Simulation summary

formula, symmetry, theory, mean atomic volume [Å3/atom]
tetragonal Cs2Ru8Ir4Al7Ge3Si2, "P4mm, tetragonal", r2SCAN+rVV10, 17.4
trigonal Ni9Ir2Zn intermetallic, "P-3m1, trigonal", r2SCAN, 11.5
cubic Nb6IrSn intermetallic, "Pm-3, cubic", r2SCAN, 17.8
orthorhombic CoAl2O4 (cobalt aluminum oxide), "Pnma, orthorhombic", r2SCAN+U+rVV10, 9.9